DFT results

LAK on r2SCAN geometries run on amorphous In-Ga-Zn-O (In:Ga:Zn = 3:2:1), O atom (bonded to 2 In and 2 Ga; 3.22 Å from the defect) at an O vacancy (charge +2; the missing O was bonded to 1 In and 2 Ga; nearest metals Ga at 1.9 Å, Ga at 2.1 Å, In at 2.1 Å, In at 3.3 Å and Ga at 3.5 Å) (remark: such values missed their lab check; a learned potential made the glass; includes a lasting rearrangement of the glass) finished: C_Q(¹⁷O) = 2.79 MHz